First-principles data

With PBE0-D3(BJ), we obtain for the gas-phase reaction RhCp(CO)(NMe3) → RhCp(CO) + NMe3 a Rh-N bond distance to the departing ligand in the reactant complex of 2.171 angstrom, a Wiberg-Mayer bond order to the leaving group (total) of 0.33, a relaxed force constant of the bond that breaks of 130 N/m, a total Bader charge of the departing ligand in the reactant complex of 0.16 e and a ΔE_elec for dissociation into unrelaxed fragments of 155 kJ mol⁻¹.
With PBE0-D3(BJ), we obtain for the gas-phase reaction Rh(CO)3(NO) → Rh(CO)3 + NO a Rh-N bond distance to the departing ligand in the reactant complex of 1.781 angstrom, a Wiberg-Mayer bond order to the leaving group (total) of 1.11, a relaxed force constant of the bond that breaks of 443 N/m, a total Bader charge of the departing ligand in the reactant complex of -0.26 e and a ΔE_elec for dissociation into unrelaxed fragments of 254 kJ mol⁻¹.